Task: estimate the PBE+D3(BJ) result for a two-dimensional crystal of monoclinic Sn2TiSSe5 (space group Cm, monoclinic) (2 layers).
Answer: density of states within about 0.2 eV of the Fermi energy 0.240 states/eV per atom

Task: estimate the r2SCAN+SOC result for tetragonal PtRh(101) surface (space group P4/mmm, tetragonal) (6.8 Å film).
Answer: density of states within about 0.2 eV of the Fermi energy 1.870 states/eV per atom